DFT results

We ran r2SCAN on TiTaB<sub>4</sub> in P6/mmm and found that its spin polarisation of the current, negative for the minority spin is 0.0 %, its lowest plasma frequency of any direction is 7.10 eV, its highest plasma frequency of any direction is 7.16 eV, its resistivity times mean free path is 8.6 10⁻¹⁶ Ω m², its resistivity times mean free path, along the best axis is 8.5 10⁻¹⁶ Ω m² and its resistivity times mean free path, along the worst axis is 8.6 10⁻¹⁶ Ω m².